Calculated properties

BaMgZn2 (R3m, rhombohedral), +2% uniaxial strain along [0001]; r2SCAN+SOC; volume per atom: 27.9 Å^3/atom
Ag4CuAuNb2Te8 (I-4m2), at 3 GPa; HSE06 hybrid DFT; volume per atom: 28.9 Å^3/atom